Simulation summary

[r2SCAN meta-GGA] Sc2Ti3Si4 (P21/c): resistivity ρ at 300 K = 64.6 μΩ·cm
[DFT (PBEsol)] SrNiAl4 (Cmcm): resistivity ρ at 300 K = 18.2 μΩ·cm